Computed values

formula; symmetry; system; theory; remark; result
orthorhombic Hf3NbCN3; Immm, no. 71; on the lattice of Hf3ZrCN3; DFT-r2SCAN; -; "mean nearest-neighbour (NN) spacing 2.256 Å; average distance from the Nb site to its 6 nearest neighbors 2.304 Å"
cubic WN2; Fd-3m, no. 227; +3.6% biaxial strain in the (001) plane, other dimensions held; DFT-r2SCAN; -; "mean nearest-neighbour (NN) spacing 1.891 Å; minimum first-shell coordination distance d_min of W 1.891 Å; maximum first-shell bond length around tungsten 1.891 Å"
InGaSTe; P-3m1; -1.5% biaxial strain in the (0001) plane, other dimensions held; r²SCAN+D3(BJ); -; "mean nearest-neighbour (NN) spacing 2.554 Å; minimum first-shell coordination distance d_min of In 2.602 Å; maximum first-shell bond length around indium 2.759 Å"
monoclinic BaMnSO; P21/m, no. 11; +2% biaxial strain in the (010) plane, other dimensions held; DFT-HSE06; -; "mean nearest-neighbour (NN) spacing 2.352 Å; minimum first-shell coordination distance d_min of Mn 1.989 Å; maximum first-shell bond length around manganese 1.989 Å"
SrPdF6; Fm-3m; +3% biaxial strain in the (001) plane, other dimensions held; DFT-r2SCAN; -; "mean nearest-neighbour (NN) spacing 1.979 Å; minimum first-shell coordination distance d_min of F 1.912 Å; maximum first-shell bond length around fluorine 1.926 Å"
ZrSn3Se8; P2/m; on the lattice of VSn3Se8; r²SCAN+D3(BJ); -; "mean nearest-neighbour (NN) spacing 2.682 Å; average distance from the Zr site to its 6 nearest neighbors 2.688 Å"
trigonal InGa5Bi6; P3m1, no. 156; -3% biaxial strain in the (0001) plane, other dimensions held; DFT-r2SCAN; -; "mean nearest-neighbour (NN) spacing 2.715 Å; minimum first-shell coordination distance d_min of Bi 2.701 Å; maximum first-shell bond length around bismuth 2.867 Å"
CuAu-ordered GaAlN2; P-4m2, no. 115; +3.38% shear strain between [100] and [001]; DFT-r2SCAN; -; "mean nearest-neighbour (NN) spacing 1.897 Å; minimum first-shell coordination distance d_min of Al 1.880 Å; maximum first-shell bond length around aluminum 1.904 Å"
tetragonal Mg2PbZnSe4; I-42m, no. 121; on the lattice of Mg2HgZnSe4; DFT-HSE06; -; "mean nearest-neighbour (NN) spacing 2.503 Å; average distance from the Pb site to its 4 nearest neighbors 2.869 Å"
trigonal Pb3Ge2Si; P3m1, no. 156; on the lattice of Sn3Ge2Si; DFT-r2SCAN; -; "mean nearest-neighbour (NN) spacing 2.629 Å; average distance from the Pb site to its 4 nearest neighbors 2.638 Å"
TiPd5Si4; P4/mmm; on the lattice of TiRu5Si4; DFT-r2SCAN; -; "mean nearest-neighbour (NN) spacing 2.501 Å; average distance from the Pd site to its first coordination shell 2.702 Å"
TaRuC; P-62m; on the lattice of ZrRuC; DFT-r2SCAN; -; "mean nearest-neighbour (NN) spacing 2.373 Å; average distance from the Ta site to its 11 nearest neighbors 2.677 Å"
CoIrGe2; Pmc21; on the lattice of RuIrGe2; DFT-r2SCAN; -; "mean nearest-neighbour (NN) spacing 2.416 Å; average distance from the Co site to its 6 nearest neighbors 2.457 Å"
trigonal BaTiNb2O8; P-3m1, no. 164; +3% uniaxial strain along [11-20], other dimensions held; DFT-r2SCAN; -; "mean nearest-neighbour (NN) spacing 1.928 Å; minimum first-shell coordination distance d_min of Ti 1.950 Å; maximum first-shell bond length around titanium 1.965 Å"
hexagonal Mg3Sc3Au2; P-62m, no. 189; on the lattice of Mg3Sc3Rh2; DFT-r2SCAN; -; "mean nearest-neighbour (NN) spacing 2.846 Å; average distance from the Au site to its 11 nearest neighbors 2.911 Å"
epsilon-InSe; -; +2.25% shear strain between [1-100] and [0001]; HSE06+D3; -; "mean nearest-neighbour (NN) spacing 2.638 Å; minimum first-shell coordination distance d_min of In 2.637 Å; maximum first-shell bond length around indium 2.788 Å"
trigonal MgCd2Zn3Se6; P3m1, no. 156; on the lattice of MgCd2Zn3S6; DFT-r2SCAN; -; "mean nearest-neighbour (NN) spacing 2.404 Å; average distance from the Se site to its 4 nearest neighbors 2.428 Å"
Al2STe2; Imm2; -; DFT-r2SCAN; doubtful: two programs disagree under PBEsol; "mean nearest-neighbour (NN) spacing 2.378 Å; b-axis lattice constant 12.06 Å; average distance from the Al site to its first coordination shell 2.197 Å"
BaLaS2F; P4/nmm; +1% biaxial strain in the (100) plane, other dimensions held; DFT-HSE06; -; "mean nearest-neighbour (NN) spacing 2.701 Å; minimum first-shell coordination distance d_min of La 2.601 Å; maximum first-shell bond length around lanthanum 2.601 Å"
rhombohedral Pb5Se4Te; R-3m, no. 166; +2% biaxial strain in the (0001) plane, other dimensions held; DFT-HSE06; -; "mean nearest-neighbour (NN) spacing 3.147 Å; minimum first-shell coordination distance d_min of Pb 3.130 Å; maximum first-shell bond length around lead 3.266 Å"
tetragonal Ti4MoAl; P4/mmm, no. 123; on the lattice of V4MoAl; DFT-r2SCAN; -; "mean nearest-neighbour (NN) spacing 2.611 Å; average distance from the Ti site to its 14 nearest neighbors 2.800 Å"
trigonal ZrSn3S7Se; P3m1, no. 156; +1.12% shear strain between [11-20] and [1-100]; r²SCAN+D3(BJ); -; "mean nearest-neighbour (NN) spacing 2.574 Å; minimum first-shell coordination distance d_min of Zr 2.560 Å; maximum first-shell bond length around zirconium 2.572 Å"
rhombohedral Lu5C; R-3m, no. 166; on the lattice of Sc5C; DFT-PBEsol; -; "mean nearest-neighbour (NN) spacing 2.746 Å; average distance from the Lu site to its first coordination shell 3.124 Å"
α-SnO; -; -3% uniaxial strain along [110], other dimensions held; r²SCAN+D3(BJ); -; "mean nearest-neighbour (NN) spacing 2.202 Å; minimum first-shell coordination distance d_min of O 2.202 Å; maximum first-shell bond length around oxygen 2.202 Å"